elementary step SiHCl3* → SiHCl2* + Cl* on NbSi2(10-12) (Si termination) with CH3 pre-adsorbed at 7.8 per nm², A = 1.53 nm² by RPBE//rev-vdW-DF2 (remark: the surface itself rearranges; the barrier may be too high, as the path starts above the reactants' lowest state; the layer rearranges into a higher form than its reference, and a lower one may exist; may include a further rebuilding of the surface; the barrier may be too low, as DFT didn't follow the whole path) -> activation barrier for the back reaction starting from separately adsorbed products 2.23 eV
cubic Al3InP4 [P-43m], S substituting for P (SP), ordered compound, μi set to the pure elements by r2SCAN with HSE06 band edges (remark: not checked against measurements) -> ΔHf (EF = E_VBM + Eg/2) -0.60 eV, favoured charge state with the Fermi energy at the middle of the band gap 1 e
gaseous CoFCl(tmeda), name: chlorofluoro(tetramethylethylenediamine)cobalt by ωB97X-D3(BJ) -> Cl Hirshfeld spin population 0.09, Hirshfeld spin population on the tetramethylethylenediamine ligand 0.14
CH3CH2OH/Rh(111) (methylcyclopentadienyl precoverage 1.9 nm⁻²), A = 1.57 nm² by rev-vdW-DF2 (remark: this method missed its lab check on clean surfaces) -> adsorption energy (negative values indicate binding) -0.63 eV
diamond-cubic Ge [Fd-3m], interstitial Fe, at the measured lattice, charge +1, spin 3/2, about C3v symmetry, nucleus: Ge with 4 Ge at 2.43 to 2.44 Å, 4.99 Å from the atom with the most spin by PBEsol on HSE06 geometries -> Voronoi spin population of the atom 0.026 electrons
Cl/Si(001)-(2×1), band of the symmetric Si-Cl stretch of Cl bonded to Si (mixed with the Ge-Si stretch of Si bonded to three Cl and Ge; one mode per cell) at the reacting site after the step SiCl2(g) + Cl* → SiCl3* (at a surface Ge atom next to Ge), simulation cell of 2.4 nm² by PBEsol (remark: not checked against measurements; the product may have lower forms) -> infrared band strength per cell for out-of-plane polarisation 19 km/mol
Pca2₁ HfO2 with 6.25% Ba on cation sites, compensated by vacancies on 3.12% of O sites, (111) growth plane, 0% biaxial strain, disorder represented by a single quasi-random Hf30Ba2O62 supercell by r2SCAN+rVV10 -> ρ 10.186 g/cm³, effective phonon frequency of the polar modes 297 cm⁻¹
alpha-aluminium oxide [R-3c], Zn-vacancy pair (ZnAl–VO), charge 0, spin 1/2, about C1 symmetry, nucleus: Al with 5 O at 1.83 to 1.95 Å, 3.09 Å from the atom with the most spin by r2SCAN on HSE06 geometries (remark: the isotropic part lacks core polarization) -> a_iso(²⁷Al) 137 MHz, b(²⁷Al) = (A∥ − A_iso)/2 12.6 MHz